Calculated properties

According to r2SCAN+rVV10, the reaction RuCpEt(CO)2 → Ru(C5H5)(CO)2* + Et* (RuCpEt(CO)2 = dicarbonyl(cyclopentadienyl)(ethyl)ruthenium) at a full inhibitor layer of acetic acid (bound by AcOH → C2H3O2* + ½ H2; 5.6 per nm²) on pristine (100) surface of TiN (1.78 nm² cell) (remark: an unconfirmed saddle) has a net Bader charge of the reacting Ti atom at the TS of 1.94 e, a net Bader charge of the reacting Ru atom at the TS of 0.61 e and a net Bader charge of the reacting C atom at the TS of 0.11 e.